SnCuLa3O7 in P63, #173 was studied in r2SCAN, where its formation energy equals -2.76 eV/atom. CsPb2Nb3O10 in P4/mmm was studied in HSE06, where its volume equals 15.1 Å³/atom.